DFT results

## quartz (O₂Si) [P3₂21], carbon-for-silicon substitution adjacent to a nitrogen-for-oxygen substitution, charge -1, C1 symmetry, local vibrational mode: the 3rd highest of 4, in a phonon gap
r²SCAN results
remark: the structure may be metastable in r2SCAN
kinetic energy fraction of the mode localized on a Si neighbor at 1.63 Å from the defect N: 0.03

## Mo(110) (bare) versus SiOCH, represented by methylated amorphous SiO₂ with 2.8 Si–CH₃ and 1.4 OH per nm², initial uptake of bis(ethylcyclopentadienyl)ruthenium after the inhibitor acetylacetone (enol) (100 Pa; a full layer wherever it stays), precursor at 10 Pa
transition-state theory on optB88-vdW//r2SCAN+rVV10 (no better than guessing on published processes) results
remark: r2SCAN+rVV10 missed its lab check on sticking probabilities; first steps on ideal surfaces, not a film's selectivity; one patch of a glass that a learned potential made; the slab may have a lower form; this approach missed its lab check on selectivity; uptake on Mo(110) may be too high; uptake on SiOCH may be too high
log10 uptake rate on Mo(110) minus log10 uptake rate on SiOCH at 250 °C: -6.8
log10 uptake rate on Mo(110) minus log10 uptake rate on SiOCH at 350 °C: -6.6

## reaction of MoO₂(OH)–OMoO₂OH (model compound for MoO₃) with HF and the H₃O⁺ ion that cleaves the Mo–O linkage in water, 3 further explicit waters, etchant at 1 mol/L, its parts already together, a path on which the metal first binds the new group
LC-ωPBE-D3(BJ)/SMD//B3LYP-D4 results
remark: this method missed its lab check; in ωB97M-V/SMD it lies below a neighboring minimum, so is no barrier from that side; includes the metal's uptake of water; the metal may hold too few waters; forms with a further bridge, which can be much lower, were left out
ΔG at 25 °C from the separated reactants to the first transition state (Mo–F bond formation with hydrogen transfer): 26.8 kJ/mol
free energy of the third transition state (Mo-O bond breaking) with respect to the isolated reactants at 25 °C: 27.6 kJ/mol

## cubic Cu [Fm-3m], substitutional Mo-Cl pair (both on Cu sites), 108-site supercell
RPBE on rescaled r2SCAN geometries results
remark: the same calculation in r2SCAN missed its lab check on indium's pairs in Cu and Ag
binding energy of the lowest-energy configuration found (positive = attractive): 0.108 eV